First-principles data

The (010) face of orthorhombic BaGa2Pd5 (#71) (thickness t = 10.6 Å) was studied in r²SCAN, where its work function equals 3.8 eV. The (001) face of pyrite-type O2Pb (thickness t = 5.4 Å) was studied in PBEsol+D3(BJ), where its electron affinity equals 6.7 eV. Within GGA-PBEsol, rhombohedral CRu3Zr (#166) is found to have a volume of 13 Å³ per atom. As measured, Ca2GeO4 (I4/mmm) has a = 3.7, c = 11.88 Å (K2NiF4 type, 298 K, X-ray powder diffraction) and a density of 4.42 g/cm³ (K2NiF4 type, 298 K, X-ray density, X-ray powder diffraction). Within HSE, K2NiF4-type Ca2GeO4 is found to have a lattice constant a of 5.280 Å, a lattice constant b of 5.280 Å, a lattice constant c of 11.72 Å, a density of 4.407 g/cm³, a mean distance to the nearest neighbour of 1.986 Å and a mean distance from Ge to its 6 nearest neighbours of 1.873 Å. In the lab, undoped O2Si (phase not stated) shows a band gap of 9.0 eV (300 K). Within r2SCAN+D3(BJ), a Te dopant on a Si site (site 1 of 2) in orthorhombic O2Si (#19) (1 out of 8) is found to have a calculated widest gap near the Fermi level of 4.229 eV and a calculated gap between filled and empty levels of 4.229 eV. Within r2SCAN+rVV10, triclinic GeS4Se4SiSn2 (#2) (remark: doubtful: it includes the strain energy of another functional's geometry) is found to have an energy of formation of -0.4 eV per atom. Within DFT-LDA, the (110) face of triclinic I2PdSe (#2) (thickness t = 10.7 Å) is found to have an electron affinity of 5.3 eV. The (11-20) face of hexagonal AgGeSc (#187) (thickness t = 8.6 Å) was studied in r2SCAN+SOC (remark: doubtful: it includes the strain energy of another functional's geometry), where its surface energy equals 1.3 J/m². The (100) face of triclinic Ni2SeTe2 (#2) (thickness t = 10.9 Å) was studied in BLYP, where its work function equals 4.5 eV. The (110) surface of LiNi2Si (Fm-3m) (5.8 Å film) was studied in mBEEF, where its density of states within about 0.2 eV of the Fermi level equals 0.504 states/eV per atom. A sheet of PbMnBr4 (P2/m) (1 layer) was studied in rVV10, where its energy of formation equals -1.0 eV per atom. Within HISS, monoclinic GeSc5Te5 (#12) is found to have a calculated band gap of 0.0 eV. Within LDA+SOC, a (110) slab of AlMoTi2 (about 14 Å thick, with tungsten in place of the outermost titanium) is found to have a density of states within about 0.2 eV of the Fermi level of 0.658 states/eV per atom. Within DFT-LDA, a Sn dopant on a Bi site in ullmannite-type BiIrSe (1 out of 8) (remark: doubtful) is found to have a substitution energy of -0.1 eV. Within GGA-PBEsol, a Bi dopant on a Se site in orthorhombic Cd2MgSSe2 (#36) (1 out of 12) is found to have a calculated gap between filled and empty levels of 0.000 eV. monoclinic AgHgRbTe2 (#12) was studied in r²SCAN, where its lattice constant a equals 14.48 Å, its lattice constant b equals 4.678 Å, its lattice constant c equals 10.77 Å, its density equals 6.021 g/cm³, its mean distance to the nearest neighbour equals 2.954 Å and its β of the conventional cell equals 101.0 °. Within r²SCAN, rhombohedral FeGaSe8V3 (#160) is found to have a density of states within about 0.4 eV of the Fermi level of 0.375 states/eV per atom, a spin polarisation near the Fermi level of -30.21 % and a largest spin moment on one atom of 3.041 μB. The (110) surface of CdSnSb2 (I-42d) (9.2 Å film) was studied in HISS+SOC, where its electron affinity equals 4.3 eV. Within r²SCAN, a neutral Nb vacancy in orthorhombic NbTaW2 (#47) (32-atom supercell, referenced to the pure elements) is found to have a defect formation energy of 3.8 eV. Sc2Bi3SbTe9 (Cm) was studied in MACE-MPA-0+D3(BJ) (machine-learned potential), where its energy of formation equals -0.5 eV per atom. Sn substituting for As (site 1 of 2) in In7N2P3As2 (Cm) (25% Sn) was studied in DFT-LDA (remark: doubtful), where its net spin moment of the cell equals 0.243 μB and its largest spin moment on one atom equals 0.044 μB. Within r2SCAN+D3(BJ), a two-dimensional (2D) nanosheet of rhombohedral HNbPo2 (#160) (1-layer) is found to have a calculated band gap of 1.2 eV. orthorhombic C4GeSi6Sn5 (#42) was studied in MACE-MPA-0 (machine-learned potential) (remark: doubtful: it relaxed to a cell whose proportions differ from the given one's by over 8%), where its shear modulus (Hill average) equals 26.75 GPa, its Young's modulus (Hill average) equals 72.94 GPa, its highest zone-centre vibration of the computed cell equals 512.0 cm⁻¹, its energy of mixing from Ge3Si3C2 and Sn3Si3C2 in the Pmm2 structure equals 3.580 meV/atom, its Poisson's ratio (Hill average) equals 0.363 and its Vickers hardness (empirical estimate) equals 4.040 GPa. Within GGA-PBEsol, a neutral Sr vacancy in cubic Pb6SrY (#225) (32-atom host supercell) is found to have a density of states within about 0.4 eV of the Fermi level of 0.466 states/eV per atom.